Computed values

Within r2SCAN on HSE06 geometries, the Ti-S pair (Ti_Al–S_N) in wurtzite aluminum nitride [P6_3mc, No. 186] (charge 0, spin 1, about C3v symmetry, nucleus: S with 3 Al at 2.20 Å and 1 Ti at 2.35 Å, part of the defect, 2.35 Å from the atom with the most spin) (remark: the isotropic part lacks core polarization) is found to have an isotropic hyperfine parameter a for ³³S of -9.40 MHz and a uniaxial hyperfine constant (A∥ − a)/2 of sulfur-33 of -0.23 MHz. The S-Be pair (S_C–Be_C) in cubic diamond (carbon) (charge -1, spin 1/2, about Cs symmetry, nucleus: S with 3 C at 1.70 to 1.78 Å and 1 Be at 1.76 Å, part of the defect and with the most spin) was studied in HSE06 (remark: the isotropic part lacks core polarization), where its isotropic hyperfine parameter a for ³³S equals 20.0 MHz and its uniaxial hyperfine constant (A∥ − a)/2 of sulfur-33 equals 26.0 MHz.